We ran HSE06 on F on O's site next to interstitial F in InGaZnO4 (space group P2/m) (Ga and Zn ordered in rows, charge +2, spin 1, on the O site with 2 Ga and 2 Zn at a mean 1.99 Å, about C1 symmetry, nucleus: In with 6 O at 2.15 to 2.24 Å, 3.08 Å from the atom with the most spin) (remark: the defect's images may have set the spin's place; the isotropic part lacks core polarization) and found that its principal ¹¹⁵In hyperfine coupling constant of smallest magnitude is -7.60 MHz, its principal ¹¹⁵In hyperfine coupling constant of intermediate magnitude is -7.94 MHz and its largest-magnitude principal value of the ¹¹⁵In hyperfine tensor is -8.73 MHz.